triclinic C10H10FeN4O10 (P-1, triclinic), at 4.5 GPa by HSE06 => theoretical E_g 2.01 eV